First-principles data

At the r2SCAN+rVV10 level, a 4-atom Mg cluster on bare NiSi(010), in the setting Pnma, whose b is the shortest axis (lowest form found, unreacted with the surface) (remark: this method missed its lab check; a larger cell may hold a lower, longer shape; the thin slab distorts; the surface is metastable, as it has a lower form) shows a binding energy per atom relative to isolated adatoms (positive = bound) of -0.17 eV, a single-atom removal energy, referenced to an isolated adatom on the surface of -0.62 eV, an energy per atom relative to the bulk metal of -0.70 eV, an average binding energy per atom of the supported cluster, free-atom reference (positive = bound) of 2.52 eV and a reaction energy for dissociation into adsorbed fragments of 2 and 2 atoms of -0.58 eV.